Calculated properties

compound & symmetry & case & functional & remark & result \\
\hline
Sn2Pt2SSe7 & P3m1 & neutral Se interstitial, 36-atom cell & PBE+D3(BJ) & - & DOS within ~0.4 eV of E$_F$ 0.288 states/eV per atom \\
NbW$_2$Mo & C2/m & neutral missing W atom, 32 atoms per supercell & LDA & - & DOS within ~0.4 eV of E$_F$ 0.611 states/eV per atom \\
Hf$_2$Ta$_2$TiSe$_{10}$ & P3m1 & - & PBE+D3(BJ) & - & DOS within ~0.4 eV of E$_F$ 0.350 states/eV per atom \\
rocksalt titanium(IV) carbide & - & - & AM05 & - & DOS within ~0.4 eV of E$_F$ 0.155 states/eV per atom \\
TaWS$_2$Se$_2$ & P3m1 & - & revPBE & - & DOS within ~0.4 eV of E$_F$ 0.352 states/eV per atom \\
rock-salt TiN & Fm-3m & - & GGA-PBE & - & DOS within ~0.4 eV of E$_F$ 0.381 states/eV per atom \\
Si3C2Ge & I-4m2 & - & GGA-PBEsol & - & DOS within ~0.4 eV of E$_F$ 0.222 states/eV per atom \\
ZrTi$_2$O & Cmmm & W-on-Zr substitution (14-fold site), W doping level: 12.5% & r²SCAN & - & DOS within ~0.4 eV of E$_F$ 0.689 states/eV per atom \\
indium metal & R-3m & neutral In vacancy, 27 atoms per supercell & GGA-PBE & doubtful & DOS within ~0.4 eV of E$_F$ 0.514 states/eV per atom \\
NbMoN$_2$ & P3m1 & - & AM05 & - & DOS within ~0.4 eV of E$_F$ 0.333 states/eV per atom \\
FeCo$_3$ & Fm-3m & - & GGA-PBE & - & DOS within ~0.4 eV of E$_F$ 1.248 states/eV per atom; spin polarization near E$_F$ -75.02 %; G$_{Hill}$ 69.70 GPa; E$_{VRH}$ 187.0 GPa; largest atomic spin magnetic moment 2.646 μB; ΔE$_{mix}$ vs. Im-3m Fe and Im-3m Co -36.83 meV/atom \\
CuS2 & Pa-3 & P substituting for S, 1 in 16 & MS2 & - & DOS within ~0.4 eV of E$_F$ 0.488 states/eV per atom \\
A15 V$_3$Sn & - & - & GGA-PBE & doubtful & DOS within ~0.4 eV of E$_F$ 1.224 states/eV per atom \\
cuprostibite (dicopper antimonide) & - & Ga-on-Sb substitution, site fraction 1/8 & GGA-PBEsol & - & DOS within ~0.4 eV of E$_F$ 0.311 states/eV per atom \\
Mn2Al5 & P4/mbm & Zn substituting for Mn, 25% Zn & GGA-PBEsol & - & DOS within ~0.4 eV of E$_F$ 0.470 states/eV per atom; spin polarization near E$_F$ -17.45 %; net spin magnetic moment per cell 5.125 μB; largest atomic spin magnetic moment 1.993 μB \\
PtCoO$_2$ delafossite & - & neutral Pt on the Co site, 28 atoms per supercell & GGA-PBE & doubtful & DOS within ~0.4 eV of E$_F$ 0.310 states/eV per atom \\
Ge$_5$SiC$_2$ & R3m & Al-on-Si substitution, site fraction 1/4 & GGA-PBE & - & DOS within ~0.4 eV of E$_F$ 0.144 states/eV per atom \\
HfZr$_3$Nb$_2$N$_6$ & P-6m2 & - & GGA-PBEsol & - & DOS within ~0.4 eV of E$_F$ 0.350 states/eV per atom; G$_{Hill}$ 165.3 GPa; E$_{VRH}$ 416.5 GPa; elastic stiffness coefficient c$_{11}$ 530.0 GPa; elastic stiffness coefficient c$_{12}$ 171.3 GPa; elastic stiffness coefficient c$_{13}$ 158.2 GPa \\
CoNi$_3$Si$_8$ & Cmmm & neutral missing Si atom (next to 2 Co, 2 Ni and 6 Si), 24 atoms per supercell & WC & - & DOS within ~0.4 eV of E$_F$ 0.265 states/eV per atom \\
TiW$_7$ & Cmmm & Ta-on-W substitution (site 1 of 4), Ta doping level: 7.14% & r²SCAN & - & DOS within ~0.4 eV of E$_F$ 0.564 states/eV per atom \\
rutile vanadium(IV) oxide & P4$_2$/mnm & Cl-on-O substitution, site fraction 1/16 & LDA & - & DOS within ~0.4 eV of E$_F$ 0.672 states/eV per atom \\
NbWSi$_4$ & P2$_1$/m & - & GGA-PBE & - & DOS within ~0.4 eV of E$_F$ 0.257 states/eV per atom \\
HfTaNbC$_3$ & Imm2 & N-on-C substitution (site 2 of 3), N doping level: 16.7% & GGA-PBEsol & - & DOS within ~0.4 eV of E$_F$ 0.274 states/eV per atom \\
HfZrSi$_4$ & F222 & - & GGA-PBEsol & - & DOS within ~0.4 eV of E$_F$ 0.326 states/eV per atom \\